Q: What does HSE06 give for the (100) surface of Li2ScInO4 (I-4m2) (8.5 Å film)?
A: The computed band gap Eg is 3.97 eV.

Task: estimate the PET-OMAD-S (machine-learned potential) result for Pt2GeSi (P21/m, monoclinic).
Answer: frequency of the lowest Γ-point optical mode (negative values denote imaginary frequencies) 32.16 cm^-1

Task: estimate the LDA result for Si-site B (site 3 of 6) in SiGe (P3m1, trigonal) (1 out of 18).
Answer: energy of substitution 0.72 eV

Task: estimate the PET-MAD-S 1.6 (machine-learned potential) result for Ta3NbC4 (010) (C2/m, monoclinic) (4.7 Å thick).
Answer: surface energy γ 3.77 J m⁻²